Simulation summary

We ran rev-vdW-DF2 on CrAsCl (P3m1) (remark: not the ground state) and found that its density of states within about 0.2 eV of the Fermi level is 1.284 states/eV per atom, its mean Fermi velocity is 1.590 10⁵ m/s, its spin polarisation near the Fermi level is 66.12 % and its largest spin moment on one atom is 2.973 μB.

When KO$_3$Br (R3m) (-3% biaxial strain in the (0001) plane, other dimensions held) is calculated with GLLB-SC, the calculated smallest direct gap is 5.829 eV.

We ran PBE on CsBiF$_6$ (R$\bar{3}$) (+0.5% biaxial strain in the (0001) plane) and found that its lowest optical phonon at the zone centre (negative if imaginary) is 45.39 cm⁻¹, its mean electronic relative permittivity is 2.185, its long-wavelength refractive index (mean over directions) is 1.478 and its birefringence (extraordinary less ordinary index) is 0.013.

We ran PET-OMat-S (machine-learned potential) on CuCrHfSe4 (P2/m) and found that its volume is 20.8 Å³ per atom.

When ZrNbN$_2$ (P3m1) is calculated with PET-MAD-S 1.6 (machine-learned potential), the energy of formation is -1.55 eV per atom.

When Fe$_5$ZnO$_8$ (F$\bar{4}$3m) (+2.4% uniaxial strain along [110]) is calculated with PBE, the density is 5.140 g/cm³, the mean distance to the nearest neighbour is 1.964 Å, the shortest distance from Zn to its first shell of neighbours is 1.970 Å, the longest distance from Zn to its first shell of neighbours is 1.977 Å and the mean transverse strain is -0.809 %.

We ran PBE+D3(BJ) on Zn$_3$SSe$_2$ (P3m1) (+0.5% uniaxial strain along [1-100]) and found that its mean electron mass is 0.13 electron masses.

When Na$_2$Hf$_3$Cl$_8$ (R3m) (+4.5% biaxial strain in the (11-20) plane) is calculated with r2SCAN, the mean electron mass is 1.11 electron masses.

When GdYBi$_2$ (R$\bar{3}$m) is calculated with PET-OMat-S (machine-learned potential), the shear modulus (Hill average) is 25.56 GPa, the Young's modulus (Hill average) is 65.66 GPa, the elastic constant C11 is 83.55 GPa, the elastic constant C12 is 30.05 GPa, the elastic constant C13 is 39.31 GPa and the elastic constant C33 is 71.93 GPa.

We ran PBE on FeBC (P63mc) (+0.5% biaxial strain in the (11-20) plane) and found that its net moment is 0.89 μB per atom.

In experiments on Pd (Fm-3m), the density is 12 g/cm³ (near STP). When dhcp Pd is calculated with PBE, the density is 11.51 g/cm³, the mean distance to the nearest neighbour is 2.779 Å, the lattice constant a is 2.779 Å, the lattice constant c is 9.177 Å and the mean distance from the Pd site to its 12 nearest neighbours is 2.790 Å.

When In$_3$MnFe$_2$O$_9$ (Cmcm) is calculated with PBE+U, the lattice constant a is 10.21 Å, the lattice constant b is 5.893 Å and the lattice constant c is 12.20 Å.

When Au$_4$Ag$_5$In$_3$ (P3m1) is calculated with vdW-DF-cx, the volume is 18.4 Å³ per atom.

When TiPt2Pd (P4mm) is calculated with EAM (force field), the volume is 15.6 Å³ per atom.

We ran r2SCAN on Cd5ZnS3Se3 (P3m1) (+1% biaxial strain in the (0001) plane, other dimensions held) and found that its energy relative to the unstrained cell is 1.529 meV/atom and its mean in-plane stress, positive in tension is 1.180 GPa.

We ran r2SCAN+rVV10 on SnHfO$_4$ (P$\bar{4}$2$_1$m) (+1.5% uniaxial strain along [110]) and found that its hole mass (harmonic mean over directions) is 1.704 m_e.